Simulation summary

Within r2SCAN+rVV10, YMg(100) (Pm3̄m) on a SrAgP(101̄0) (P6₃/mmc) substrate is found to have a minimum interfacial distance of 2.68 Å and an interfacial dipole energy of -0.557 eV.
Within r2SCAN+rVV10, TiSi₂(001) (Cmcm) on an InGaZnO₄(112̄0) (R3m) substrate is found to have a minimum interfacial distance of 1.71 Å and an interfacial dipole energy of 0.561 eV.
MnTiO₃(011̄2) (R3̄) on a SiO₂(101̄0) (P3₂21) substrate was studied in r2SCAN+rVV10, where its minimum interfacial distance equals 1.62 Å.
Within r2SCAN+rVV10, RuAl(100) (Pm3̄m) on a GaP(110) (F4̄3m) substrate is found to have a minimum interfacial distance of 2.27 Å and an interfacial dipole energy of -0.673 eV.
Within r2SCAN+rVV10, Ta(110) (Im3̄m) on a LiAlSi(110) (F4̄3m) substrate is found to have a minimum interfacial distance of 2.59 Å and an interfacial dipole energy of 1.01 eV.
Pt₂Si(100) (I4/mmm) on a Ba₂ZnO₃(001) (C2/c) substrate was studied in r2SCAN+rVV10, where its minimum interfacial distance equals 1.65 Å and its interfacial dipole energy equals 2.59 eV.
Ag(110) (Fm3̄m) on an Ag₂BaSnSe₄(001) (I222) substrate, coincidence cell 2 was studied in r2SCAN+rVV10, where its minimum interfacial distance equals 2.62 Å and its interfacial dipole energy equals -0.463 eV.
Within r2SCAN+rVV10, I4/mmm WSi2(110) on R-3c Al2O3(01-12), fit 2 is found to have a minimum interfacial distance of 1.90 Å and an interfacial dipole energy of 0.845 eV.